Simulation summary

Within HSE06 hybrid DFT, a chromium atom occupying a gallium lattice site in GaN (neutral, 3 unpaired electrons) (remark: from a small supercell, whose images affect the defect strongly) is found to have a Cr-N bond length (3 nearest N atoms) of 1.95 Å and a Cr–N distance (4th nearest N atom) of 2.00 Å.

The etch step (*O)2SiF2 + HF(g) → (*O)SiF3 + *OH (HF breaking the Si-O back bond; once the site has reacted with 1 HF) on SiO2 (amorphous, free surface OH: 1.4 nm⁻²) (at the Si that starts bonded to F at 1.58, F at 1.58, O at 1.59 and O at 1.61 Å, whose 1.59 Å bond breaks, 1.45 nm² cell) was studied in transition-state theory on r²SCAN+rVV10 (remark: this method missed its lab check on barriers; one patch of a glass that a learned potential made; one site of one small amorphous model; the surface is metastable, as it has a lower form), where its log10 of the reaction rate per free site in s⁻¹ from the gas phase at 1 Torr and 25 °C equals -4.6, its log10 of the reaction rate per free site in s⁻¹ from the gas phase at 1 Torr and 250 °C equals -1.7, its log10 of the reaction rate per free site in s⁻¹ from the gas phase at 1 Torr and 600 °C equals -0.1, its log10 of the forward rate constant (s⁻¹) at 25 °C, starting from the adsorbed reactant equals -3.2, its log10 of the forward rate constant (s⁻¹) at 250 °C, starting from the adsorbed reactant equals 3.4 and its log10 of the forward rate constant (s⁻¹) at 600 °C, starting from the adsorbed reactant equals 6.9.

An In atom (bonded to 6 O; 3.89 Å from the defect) at an O vacancy holding two H (charge 0; as two H on metals; the missing O was bonded to 2 In and 2 Zn; nearest metals Zn at 2.1 Å, In at 2.3 Å, In at 2.5 Å, In at 3.0 Å and Zn at 3.3 Å) in amorphous In-Zn-O with In:Zn = 2:1 was studied in r2SCAN meta-GGA (remark: not checked against measurements; a learned potential made the glass; includes a lasting rearrangement of the glass; with the core hole its sign may differ), where its ΔEB(In 1s, initial state) with respect to the pristine-film In average equals 0.17 eV and its In 1s binding energy shift without final-state effects, relative to the same atom in the absence of the defect equals 0.07 eV.

Hf on Si's site near the interface of monoclinic HfO2(001) on amorphous SiO2 (2.6 Å into the amorphous SiO2 from interface 2, at a site bonded to 4 O, Fermi level at the VBM of monoclinic HfO2, against hcp Hf and Si) was studied in r2SCAN meta-GGA (remark: one site in one model; not checked against measurements), where its formation energy, charge state 0 equals -0.76 eV.

the surface reaction SiH2I2* → SiHI2* + H* on the silicon-terminated (111) face of C54-phase TiSi2 at an initial CH3CH(CH3)O coverage of 4.4 per nm² (1.36 nm² cell) was studied in rev-vdW-DF2 (remark: this method missed its lab check on clean surfaces' barriers; the surface itself rearranges; the layer rearranges into a lower form than its reference; an adsorbed state may be short-lived; the layer has a lower arrangement that the search missed; counts from the reactant's rearranged layer; the top may be too high, as its layer is in a higher form than the reactant's; the search may have missed a lower arrangement of the layer), where its activation energy from the adsorbed reactant equals 2.17 eV.

A cadmium atom occupying an indium lattice site in bixbyite In2O3 (#206) (charge +1, spin 1, on the In site with 6 O at a mean 2.19 Å, about C2 symmetry, nucleus: In with 6 O at 2.13 to 2.19 Å, 2.19 Å from the atom with the most spin, mean of 2 alike) was studied in DD-PBE0 on HSE06 geometries (remark: a lower, rearranged state exists; the isotropic part lacks core polarization), where its A_iso(¹¹⁵In) equals -70.2 MHz and its axial component of the ¹¹⁵In hyperfine tensor, (A∥ − a_iso)/2 equals -1.37 MHz.

Within DFT (PBEsol), a single Ag adatom at a close-packed step of Ta(110) (remark: the same calculation in r2SCAN+rVV10 missed its lab check on metal adatoms) is found to have an adsorption energy at the step foot, relative to the free atom (negative = bound) of -3.629 eV.

Nb/GaSe monolayer with one upper-face Se monovacancy (one Nb atom, no substrate) was studied in rev-vdW-DF2 on r²SCAN+rVV10 geometries (remark: not checked against measurements; a trap on the path costs more to leave; from below, a trap on the path costs more to leave; assumes that the spin changes freely; leaving the opening costs more; this method shows no barrier at that structure), where its bottom-to-top penetration barrier (Eb) from the as-landed adsorbed state equals -0.15 eV.

The complex formed by a tungsten atom occupying a hafnium lattice site and a vacant oxygen site in monoclinic HfO2 (on the O site with 4 Hf neighbours at a mean 2.20 Å, net spin 2 μB at charge 0 and 3 μB at charge -1, in a metastable form at charge -1) was studied in HSE06 + one-dimensional multiphonon theory (remark: from an extrapolated curve; such values missed their lab check badly, and real capture can be far faster), where its direct MPE electron capture cross section at 300 K (initial charge 0) equals 7.5e-15 cm², its direct MPE electron capture cross section at 150 K (initial charge 0) equals 1e-14 cm², its direct MPE electron capture cross section at 450 K (initial charge 0) equals 6.2e-15 cm², its nonradiative electron capture coefficient at 300 K, direct multiphonon emission, for a center initially in charge state 0 equals 7e-08 cm³/s and its activation energy of the electron capture cross-section near 300 K, charge state 0 equals -0.01 eV.

Si–H bond cleavage in the silicon cluster model Si(SiH3)3-H by OH⁻ in aqueous solution (4 further explicit waters, etchant at 1 mol/L, associative path) was studied in ωB97M-V/SMD//B3LYP-D4 (remark: this method missed its lab check; the change with temperature is unreliable), where its Gibbs free energy of activation ΔG‡ at 80 °C for the greatest climb from the reactants or any previously reached minimum equals 86.1 kJ/mol and its log10 k (Eyring, per bond, k in s⁻¹, 80 °C, 1 M etchant) equals 0.1.

Within r²SCAN+rVV10, (Mg, Ti)-codoped w-AlN with Mg on 8.33% and Ti on 8.33% of cation sites ((0001) film at +2% biaxial strain, one quasi-random Al40Mg4Ti4N48 cell, uniform polarization reversal through the layered hexagonal structure) (remark: this method missed its lab check; real films switch at far lower fields) is found to have an ideal coercive field from the steepest point of the switching energy profile, forward of 20.5 MV/cm and an ideal coercive field from the steepest point of the switching energy profile, backward of 19.5 MV/cm.

the oxidation of the Al–P bond in the AlP cluster model Al(OH)2(H2O)-PH2 by Br2 in aqueous solution (3 further explicit waters, etchant at 1 mol/L, multistep oxidation) was studied in ωB97M-V/C-PCM//B3LYP-D4 (remark: this method missed its lab check; includes the metal's uptake of water; the metal may hold too few waters), where its free energy of the pre-reaction complex with respect to the isolated reactants at 25 °C equals -5.4 kJ/mol, its Gibbs energy of the intermediate relative to the separated reactants (with the bond whole and no new group other than water on the metal after the oxidant has split, 25 °C) equals -206.9 kJ/mol and its Gibbs free energy change from the separated reactants to the product complex at 25 °C equals -367.7 kJ/mol.

Within rev-vdW-DF2//r²SCAN+rVV10, the reaction 1/2 Cl2(g) → Cl(surface) on hexagonal 4H-SiC(11-20), initially bare, with Cl adsorbed at 11.2 per nm² (1.07 nm² cell) (remark: r2SCAN+rVV10 missed its lab check on metals; a rebuilt layer, which a real surface needn't reach) is found to have a mean energy of reaction for building up this coverage from zero of -1.88 eV and an avg. reaction energy, initial coverage 7.5 nm⁻², final coverage as stated of -1.48 eV.

the dissociation of adsorbed Si3H8 into adsorbed SiH3SiH2 and SiH3 on Si-terminated NbSi2(10-12) with 9.1 preadsorbed Cl atoms per nm² (1.53 nm² cell) was studied in r²SCAN+rVV10//rev-vdW-DF2 (remark: the same calculation in rev-vdW-DF2 missed its lab check on clean surfaces' barriers; the layer has a lower arrangement that the search missed; the surface itself rearranges; the layer rearranges into a higher form than its reference, and a lower one may exist; the search may have missed a lower arrangement of the layer; may include a further rebuilding of the surface; getting through the layer probably has a higher barrier; only an estimate, as no saddle converged; it binds differently on the clean surface; the clean surface's value is doubtful), where its TS energy shift, covered minus clean surface, gas-referenced equals 2.82 eV.

An ordered monolayer of the thiol C6HF5S (R-SH → RS* + ½ H2, R = pentafluorophenyl) on clean W(110) (3.54 molecules per nm², 2 per cell) was studied in rev-vdW-DF2 (remark: not checked against measurements), where its work function of the unfunctionalized surface equals 5.08 eV.

The O atom (of those within 4 Å) whose 1s level changes most at an O vacancy (charge 0) in amorphous In-Ga-O with In:Ga = 1:1 was studied in LAK with a full core hole on r²SCAN geometries (remark: such values missed their lab check; a learned potential made the glass; some sites may ionize in a larger cell; some sites aren't minima in HSE06; some sites include a lasting rearrangement of the glass), where its normalized first moment of the O K-edge XAS (528 to 548 eV, 1 eV broadening, aligned to the measured ZnO peak), averaged across the 3 sites with bonds to 3 In and 1 Ga equals 538.29 eV, its normalized first moment of the O K-edge XAS (528 to 548 eV, 1 eV broadening, aligned to the measured ZnO peak), averaged across the 5 sites with bonds to 1 In and 2 Ga equals 538.99 eV, its ΔE_onset at the O K absorption edge (same atom, with defect minus without), mean over 32 sites equals -0.32 eV, its defect-induced shift of the O K-edge XAS onset for the same atom (lowest of 32 sites) equals -1.28 eV, its displacement of the oxygen K-edge absorption threshold energy from the same atom's defect-free value, maximum over 32 sites equals 0.43 eV and its 1σ dispersion of the change in onset position of the oxygen K absorption edge over 32 sites equals 0.34 eV.

A Ga atom (bonded to 4 O at 1.81 to 1.93 Å) in amorphous oxide with a metal composition of In:Ga:Zn = 1:2:1 (defect-free, quenched sample 7) was studied in r²SCAN with semicore states (remark: such values missed their lab check; a learned potential made the glass), where its ⁷¹Ga quadrupole coupling C_Q (eQV_zz/h) equals 20.5 MHz.

the aqueous cleavage of the Si-O bond of Si(OH)2F-OSiH3 (a cluster model of SiO2) by OH⁻ (6 further explicit waters, etchant at 1 mol/L, associative path) was studied in r²SCAN-D4/SMD//B3LYP-D4 (remark: this method missed its lab check; the change with temperature is unreliable), where its log10 k (Eyring, per bond, k in s⁻¹, 80 °C, 1 M etchant) equals 5.0.

The band of the C-C stretch of CH bonded to two C (mixed with the bend of CH bonded to two C; the 2nd highest in wavenumber of 3 such; one mode per cell) at the reacting site after the step N-H* + SiPh(OMe)3 → N-SiPh(OMe)2* + MeOH on β-Si3N4(0001) with NH2 and NH coverages of 6.0 and 6.0 nm⁻² (1.5 nm² cell) was studied in DFT (PBEsol) (remark: not checked against measurements; the product may have lower forms), where its surface-normal component of the infrared intensity per cell equals 0.8 km/mol.

Within HSE06 on r²SCAN geometries, an O atom (bonded to 3 In; 3.31 Å from the defect) at an O vacancy holding one H (charge -1; as H on metal; the missing O was bonded to 2 In and 2 Ga; nearest metals Ga at 1.8 Å, In at 2.4 Å, Ga at 2.5 Å, In at 3.1 Å and In at 3.3 Å) in amorphous oxide with a metal composition of In:Ga:Zn = 2:3:1 (remark: such values missed their lab check; a learned potential made the glass; it may ionize in a larger cell; metals trap two of the electrons, and in HSE06 such forms are almost never as stable as charge +1) is found to have a ¹⁷O quadrupole coupling constant (C_Q) of 6.21 MHz.

Within r²SCAN ΔSCF on r²SCAN+rVV10 geometries, an F atom (bonded to C, and to Mg of the surface; F-C 1.52 Å, F-surface Mg 2.08 Å) of intact adsorbed hexafluorobutadiene on bare MgO(100) (coverage 0.71 per nm²) (remark: its lab check passed, but had no case like this; at best metastable, as a reacted form is lower) is found to have a F 1s core ionization energy (relative to the vacuum level of the surface with no adsorbate, calibrated using one experimental peak) of 690.18 eV.

the gas-phase abstraction SiH(CH3)3 + CF3 → Si(CH3)3 + CHF3 was studied in transition-state theory with Eckart tunneling on ωB97M-V//ωB97X-D3(BJ), where its common logarithm of the high-pressure limiting rate coefficient in cm³ molecule⁻¹ s⁻¹ at 100 °C equals -15.4, its common logarithm of the high-pressure limiting rate coefficient in cm³ molecule⁻¹ s⁻¹ at 200 °C equals -15.1, its common logarithm of the high-pressure limiting rate coefficient in cm³ molecule⁻¹ s⁻¹ at 300 °C equals -14.8 and its common logarithm of the high-pressure limiting rate coefficient in cm³ molecule⁻¹ s⁻¹ at 400 °C equals -14.5.

N on O's site with added H (charge +5; spin moment 1 μB; 3.7 Å into the amorphous InGaZnO4 from the interface; nearest its centre are O at 0.7 Å, H at 1.0 Å and N at 1.0 Å) in a stack of bilayer of a-Al2O3 on top of a-InGaZnO4 was studied in PBEsol on HSE06 geometries (remark: atoms' shifts narrowly missed their lab check; one small model of the interface; includes a wider rearrangement of the stack; an unsure alignment; atoms move off their sites), where its defect-induced O 1s BE shift in the initial-state approximation (one atom, 3.2 Å from the defect center) equals 1.94 eV, its defect-induced In 3d BE shift in the initial-state approximation (one atom, 3.2 Å from the defect center) equals 0.74 eV, its defect-induced Zn 2p BE shift in the initial-state approximation (one atom, 3.3 Å from the defect center) equals 0.68 eV, its defect-induced chemical shift of the oxygen 1s binding energy (initial state, one atom, lower-valued of 2 environments at 3.4 Å from the defect centre) equals 0.52 eV, its defect-induced O 1s XPS binding energy shift in the initial-state approximation for the one atom of the higher-valued of 2 types located 3.4 Å from the center of the defect equals 0.89 eV and its defect-induced Ga 2p BE shift in the initial-state approximation (one atom, 3.4 Å from the defect center) equals 1.25 eV.

Within ωB97M-V/SMD//B3LYP-D4, the intermediate in the aqueous cleavage of the Si-O bond of Si(OH)2-O in the ring Si(OH)2O(SiH2O) (a cluster model of strained SiO2) by OH⁻ with N(CH3)4⁺ (3 further explicit waters, etchant at 1 mol/L, its parts already together, associative path; at this point: adduct) is found to have a Si–O(leaving group) Wiberg bond index of 0.44, an IAO net charge q(Si) of the central atom of 1.85 e and an IAO charge on the leaving O of -1.09 e.